hydroxylated MgO(111), with 13.1 bridging OH per nm², etch step *Mg + *OH + HCl(g) + H2O(g) → *Mg-Cl + H2O(g) + H2O(g) (HCl turning OH into H2O, with H2O as the proton's relay), 0.91 nm² cell by r2SCAN+rVV10 -> length of the newly formed Mg–Cl bond in the product 2.62 Å